Simulation summary

We ran r²SCAN on hexagonal Laves phase YOs$_2$ (-1.5% biaxial strain in the (0001) plane) and found that its strain along the (0001) plane normal is 1.560 %.
We ran PBE+D3(BJ) on trigonal WNb$_3$S$_7$Se (space group P3m1) (+0.5% biaxial strain in the (0001) plane) and found that its strain along the (0001) plane normal is -0.156 %.
When ilmenite magnesium metastannate (-1% biaxial strain in the (0001) plane) is calculated with GGA-PBEsol, the strain along the (0001) plane normal is 0.740 %.
We ran GGA-PBE on trigonal TiWN (space group P31m) (+2.4% biaxial strain in the (0001) plane) and found that its strain along the (0001) plane normal is -1.815 %.